PBEsol on r²SCAN+rVV10 geometries gives a short-circuited Al(111)/HfO₂(111)/Al(111) capacitor with the film in the ferroelectric Pca2_1 phase (MFM stack with abrupt interfaces, single-domain FE of 6 cation layers, FCC aluminum strained to the FE lattice, P counted from nonpolar cubic fluorite) (remark: the same calculation in r2SCAN+rVV10 missed its lab check; includes any change in the interface's bonding) an n-type SBH difference between polarization states (away from minus toward the electrode) of -0.16 eV.
LDA on r²SCAN+rVV10 geometries gives a short-circuited NiAl/BaTiO₃/NiAl (001) heterostructure with Ni-terminated NiAl and with BaTiO₃ in the tetragonal P4mm phase (BaO-terminated film of 17 cation planes, NiAl electrodes (CsCl structure) coherently strained to the film, sharp interfaces, monodomain) (remark: the same calculation in r2SCAN+rVV10 missed its lab check; a band edge may be pinned at the Fermi level; includes any change in the interface's bonding) an n-type SBH difference between polarization states (away from minus toward the electrode) of 0.23 eV.
TASK on r²SCAN+rVV10 geometries predicts that a shorted MIM capacitor with a wurtzite AlN(0001) layer and SrIrO₃(001) electrodes (SrO termination) (8 cation layers in the film, cubic perovskite-type SrIrO₃ strained to the film's in-plane lattice, sharp-interface monodomain model) (remark: the same calculation in r2SCAN+rVV10 missed its lab check; an electrode reconstructed; carriers spilled into the film in r2SCAN+rVV10, so barriers and fields reflect a pinned band edge, not the interface; includes any change in the interface's bonding) has an n-type SBH difference between polarization states (away from minus toward the electrode) of 3.35 eV.
RPBE on r²SCAN+rVV10 geometries gives a shorted capacitor of wurtzite Al0.67Sc0.33N (0001) on Ti-ended TiN(111) and under Al(111) (8 cation planes thick, ordered alloy with zigzag chains of the rarer cation, rock-salt TiN and fcc Al strained to fit the film, abrupt single-domain model, at the bottom electrode) (remark: the same calculation in r2SCAN+rVV10 missed its lab check; the bottom electrode is strained by up to 5.6%; an electrode reconstructed; includes any change in the interface's bonding) an n-type SBH difference between polarization states (away from minus toward the electrode) of -1.11 eV.
PBEsol on r²SCAN+rVV10 geometries gives a wurtzite Al₀.₆₇Sc₀.₃₃N(0001) film sandwiched between N-terminated NbN(111) electrodes under short-circuit conditions (8 cation layers, ordered alloy whose minority cations form zigzag chains, rocksalt NbN pseudomorphic to the film, single ferroelectric domain, abrupt junctions) (remark: the same calculation in r2SCAN+rVV10 missed its lab check; the electrode is strained by up to 5.0%; an electrode reconstructed; includes any change in the interface's bonding) an n-type SBH difference between polarization states (away from minus toward the electrode) of 0.12 eV.
LDA on r²SCAN+rVV10 geometries predicts that a shorted capacitor of wurtzite AlN (0001) between NiO2-ended LaNiO3(001) electrodes (8 cation planes thick, cubic perovskite LaNiO3 strained to fit the film, single domain) (remark: the same calculation in r2SCAN+rVV10 missed its lab check; an electrode reconstructed; an interface reacted; sensitive to spin; includes any change in the interface's bonding) has an n-type SBH difference between polarization states (away from minus toward the electrode) of -0.16 eV.
RPBE on r²SCAN+rVV10 geometries predicts that a short-circuited W(110)/Hf₀.₅Zr₀.₅O₂(001)/W(110) capacitor with a polar Pca2_1 film (8 cation planes thick, ordered alloy, bcc W strained to fit the film, abrupt single-domain model, polarization counted from cubic fluorite, with La in place of all the outermost cations and 1/2 O removed for each outermost cation at its top interface, at the bottom electrode) (remark: the same calculation in r2SCAN+rVV10 missed its lab check; includes any change in the interface's bonding) has an n-type SBH difference between polarization states (away from minus toward the electrode) of -0.39 eV.
LDA on r²SCAN+rVV10 geometries predicts that a shorted capacitor of tetragonal (P4mm) PbTiO3 (001) between Pd(001) electrodes (16 cation planes thick, ending in TiO2 below and PbO above, fcc Pd strained to fit the film, abrupt single-domain model, at the bottom electrode) (remark: the same calculation in r2SCAN+rVV10 missed its lab check; carriers spilled into the film in r2SCAN+rVV10, so barriers and fields reflect a pinned band edge, not the interface; includes any change in the interface's bonding) has an n-type SBH difference between polarization states (away from minus toward the electrode) of 1.04 eV.
r²SCAN+rVV10 predicts that a short-circuited Pd(111)/wurtzite GaN(0001)/Pd(111) capacitor (monodomain ferroelectric 8 cation layers thick, fcc Pd constrained to its in-plane lattice, abrupt interfaces) (remark: this method missed its lab check; includes any change in the interface's bonding) has an n-type SBH difference between polarization states (away from minus toward the electrode) of 0.22 eV, a change in electron Schottky barrier height on polarization reversal, scaled to a thick film (P away from minus toward the electrode) of 0.22 eV and an effective screening length λ_eff of 0.007 Å.
PBEsol on r²SCAN+rVV10 geometries predicts that a shorted capacitor of polar (Pca21) Hf0.5Zr0.5O2 (001) between Ti-ended TiN(111) electrodes (8 cation planes thick, ordered alloy, rock-salt TiN strained to fit the film, abrupt single-domain model, polarization counted from cubic fluorite, with 1/2 F added for each outermost cation at its top interface, at the top electrode) (remark: the same calculation in r2SCAN+rVV10 missed its lab check; sensitive to spin; includes any change in the interface's bonding) has an n-type SBH difference between polarization states (away from minus toward the electrode) of -0.17 eV.
TASK on r²SCAN+rVV10 geometries predicts that a wurtzite AlN(0001) capacitor with Zr-terminated ZrB₂(0001) electrodes under short-circuit boundary conditions (monodomain ferroelectric 8 cation layers thick, AlB₂-type ZrB₂ constrained to its in-plane lattice, abrupt interfaces) (remark: the same calculation in r2SCAN+rVV10 missed its lab check; includes any change in the interface's bonding) has an n-type SBH difference between polarization states (away from minus toward the electrode) of -2.27 eV.
r²SCAN+rVV10 predicts that a short-circuited Ru(0001)/Hf₀.₅Zr₀.₅O₂(111)/Ru(0001) capacitor with a polar Pca2_1 film (6 cation planes thick, ordered alloy, at +1% biaxial strain, hcp Ru strained to fit the film, abrupt single-domain model, polarization counted from cubic fluorite) (remark: this method missed its lab check; includes any change in the interface's bonding) has an n-type SBH difference between polarization states (away from minus toward the electrode) of -0.19 eV, a change in electron Schottky barrier height on polarization reversal, scaled to a thick film (P away from minus toward the electrode) of -0.17 eV and an effective screening length λ_eff of -0.026 Å.
LDA on r²SCAN+rVV10 geometries predicts that a short-circuited Pt(111)/wurtzite Al₀.₆₇Sc₀.₃₃N(0001)/Pt(111) capacitor (8 cation planes thick, ordered alloy with zigzag chains of the rarer cation, fcc Pt strained to fit the film, abrupt single-domain model, with 1/3 N added for each outermost cation at its top interface, at the top electrode) (remark: the same calculation in r2SCAN+rVV10 missed its lab check; includes any change in the interface's bonding) has an n-type SBH difference between polarization states (away from minus toward the electrode) of 0.07 eV.
r²SCAN+rVV10 gives an MFM capacitor at V = 0 (film: Pca21 Hf₀.₅Zr₀.₅O₂ (001), both electrodes: WN (0001) with N termination) (thickness = 8 cation planes, ordered alloy configuration, misfit strain applied to the NiAs-type WN electrodes, abrupt interfaces and a single domain assumed, polarization w.r.t. nonpolar cubic fluorite) (remark: this method missed its lab check; the electrode is strained by up to 7.2%; the relaxation didn't fully converge; an electrode reconstructed; includes any change in the interface's bonding) an n-type SBH difference between polarization states (away from minus toward the electrode) of -1.49 eV, a change in electron Schottky barrier height on polarization reversal, scaled to a thick film (P away from minus toward the electrode) of -1.05 eV and an effective screening length λ_eff of -0.085 Å.
LDA on r²SCAN+rVV10 geometries predicts that a w-AlN(0001) parallel-plate capacitor (VN(001) plates, shorted, V = 0) (8-cation-layer monodomain film, abrupt interfaces, NaCl-type VN strained to match) (remark: the same calculation in r2SCAN+rVV10 missed its lab check; the electrode is strained by up to 7.3%; an electrode reconstructed; sensitive to spin; includes any change in the interface's bonding) has an n-type SBH difference between polarization states (away from minus toward the electrode) of -0.12 eV.
spin-polarized r²SCAN+rVV10 on geometries relaxed without spin gives a short-circuited metal-ferroelectric-metal capacitor with (001)-oriented Pca21 Hf₀.₅Zr₀.₅O₂ and CoAl(110) electrodes (thickness = 8 cation planes, ordered alloy configuration, misfit strain applied to the CsCl-type CoAl electrodes, abrupt interfaces and a single domain assumed, polarization w.r.t. nonpolar cubic fluorite) (remark: the same calculation in r2SCAN+rVV10 missed its lab check; the electrode is strained by up to 6.9%; sensitive to spin; includes any change in the interface's bonding) an n-type SBH difference between polarization states (away from minus toward the electrode) of -0.95 eV.
RPBE on r²SCAN+rVV10 geometries gives a shorted capacitor of tetragonal (P4mm) BaTiO3 (001) between RuO2-ended SrRuO3(001) electrodes (21 cation planes thick, ending in BaO, cubic perovskite SrRuO3 strained to fit the film, abrupt single-domain model) (remark: the same calculation in r2SCAN+rVV10 missed its lab check; sensitive to spin; a band edge is near the Fermi level in r2SCAN+rVV10, so carriers may spill into the film; includes any change in the interface's bonding) an n-type SBH difference between polarization states (away from minus toward the electrode) of 0.79 eV.
LDA on r²SCAN+rVV10 geometries gives a short-circuited Ir(111)/Hf₀.₅Zr₀.₅O₂(111)/Ir(111) capacitor with the film in the ferroelectric Pca2_1 phase (6 cation layers thick, ordered alloy, fcc Ir strained to match the film, abrupt interfaces, single domain, polarization relative to cubic fluorite) (remark: the same calculation in r2SCAN+rVV10 missed its lab check; includes any change in the interface's bonding) an n-type SBH difference between polarization states (away from minus toward the electrode) of -0.12 eV.
PBEsol with a finer k-mesh on r²SCAN+rVV10 geometries predicts that a short-circuited Al(111)/wurtzite AlN(0001)/Al(111) capacitor (monodomain ferroelectric 8 cation layers thick, fcc Al constrained to its in-plane lattice, abrupt interfaces) (remark: the same calculation in r2SCAN+rVV10 missed its lab check; an electrode reconstructed; includes any change in the interface's bonding) has an n-type SBH difference between polarization states (away from minus toward the electrode) of -0.09 eV.
spin-polarized r²SCAN+rVV10 on geometries relaxed without spin gives an MFM capacitor at V = 0 (film: Pca21 HfO₂ (111), both electrodes: WN (0001) with W termination) (6 cation layers thick, NiAs-type WN strained to match the film, abrupt interfaces, single domain, polarization referenced to cubic fluorite) (remark: the same calculation in r2SCAN+rVV10 missed its lab check; the electrode is strained by up to 5.0%; includes any change in the interface's bonding) an n-type SBH difference between polarization states (away from minus toward the electrode) of -0.73 eV.
PBEsol with a finer k-mesh on r²SCAN+rVV10 geometries gives a wurtzite GaN(0001) film sandwiched between N-terminated TiN(111) electrodes under short-circuit conditions (8-cation-layer monodomain film, abrupt interfaces, NaCl-type TiN strained to match) (remark: the same calculation in r2SCAN+rVV10 missed its lab check; the electrode is strained by up to 6.6%; an electrode reconstructed; sensitive to the k-mesh; includes any change in the interface's bonding) an n-type SBH difference between polarization states (away from minus toward the electrode) of 0.00 eV.
TASK on r²SCAN+rVV10 geometries gives a shorted capacitor of wurtzite Al0.67Sc0.33N (0001) between Mo(110) electrodes (8 cation planes thick, ordered alloy with zigzag chains of the rarer cation, bcc Mo strained to fit the film, abrupt single-domain model, with 1 N added for each outermost cation at its top interface, at the bottom electrode) (remark: the same calculation in r2SCAN+rVV10 missed its lab check; an electrode reconstructed; includes any change in the interface's bonding) an n-type SBH difference between polarization states (away from minus toward the electrode) of -0.22 eV.
TASK on r²SCAN+rVV10 geometries gives a shorted capacitor of wurtzite Al0.67Sc0.33N (0001) between Al(111) electrodes (10 cation planes thick, ordered alloy with zigzag chains of the rarer cation, fcc Al strained to fit the film, abrupt single-domain model) (remark: the same calculation in r2SCAN+rVV10 missed its lab check; an electrode reconstructed; includes any change in the interface's bonding) an n-type SBH difference between polarization states (away from minus toward the electrode) of -0.21 eV.
RPBE on r²SCAN+rVV10 geometries predicts that a shorted capacitor of wurtzite Al0.67Sc0.33N (0001) between Ti-ended TiN(111) electrodes (8 cation planes thick, ordered alloy with zigzag chains of the rarer cation, rock-salt TiN strained to fit the film, single domain, with 1/3 N added for each outermost cation at its top interface, at the bottom electrode) (remark: the same calculation in r2SCAN+rVV10 missed its lab check; the electrode is strained by up to 5.6%; an interface reacted; carriers spilled into the film in r2SCAN+rVV10, so barriers and fields reflect a pinned band edge, not the interface; includes any change in the interface's bonding) has an n-type SBH difference between polarization states (away from minus toward the electrode) of -1.10 eV.